DFT results

Calculations on GaAlBN3 [P3m1, #156] (10 GPa) with PET-MAD-S 1.6 (machine-learned potential) (remark: without LO-TO splitting) yield a highest zone-center phonon frequency of 1152 cm-1.
With GGA-PBEsol, we obtain for InGaN2 [P63mc] (at 2 GPa) (remark: doubtful: the gap is so narrow that the bands may be inverted) a hole mass (harmonic mean over directions) of 0.693 m_e.
Calculations on lanthanum copper vanadium oxide (La2Cu2V3O10) [I4/mmm, #139] with PBE+U yield a net magnetic moment of 0.18 μB/atom.
Calculations on 3R-tungsten disulfide [R3m, #160] with optB88-vdW yield an elastic constant C33 of 47.22 GPa and an elastic constant C44 of 14.00 GPa.
Calculations on magnesium iron vanadium oxide (MgFeV2O6) [P1, #1] with r²SCAN yield a net magnetic moment of 0.20 μB/atom.
Calculations on Al3P2As [P3m1] with WC yield a computed band gap of 1.23 eV.
With GGA-PBE, we obtain for Ti2N2O [Cmc21, #36] a lattice constant a of 10.10 Å, a lattice constant b of 6.052 Å, a lattice constant c of 5.465 Å, a density of 2.779 g/cm³, a mean distance to the nearest neighbour of 1.860 Å and a shortest distance from Ti to its first shell of neighbours of 1.826 Å.
Calculations on BaSrAs [Imm2] with GGA-PBE yield a computed band gap of 0.00 eV.
Calculations on GaB2N2P [P3m1, #156] with MACE-MPA-0 (machine-learned potential) yield a formation energy of -0.35 eV/atom.
Calculations on niobium disilicide [P6222, #180] (in the MoSi2 lattice) with GGA-PBEsol yield a mean distance to the nearest neighbour of 2.546 Å and a mean distance from the Nb site to its 10 nearest neighbours of 2.614 Å.
With rev-vdW-DF2, we obtain for NbPtS2Se2 [C2/m] (on the lattice of TiPtS2Se2) a density of states within about 0.2 eV of the Fermi level of 0.596 states/eV per atom.
With SevenNet-0 (machine-learned potential), we obtain for tin hafnium zirconium oxide (Sn2HfZrO6) [R3m, #160] a volume of 15.0 Å³/atom.